Q: What does PET-OMat-S (machine-learned potential) give for the (0001) facet of Cd3Sc in #194 (4.8 Å slab)?
A: The surface energy is 0.71 J/m2.

Q: What does DFT (PBE) give for Mn on the Al site (Mn_Al) (site 2 of 2) in Al2Ga3InN6 in #156 (substitution level 1/6)?
A: The net spin moment of the cell is 4 μB and the largest spin moment on one atom is 3.755 μB.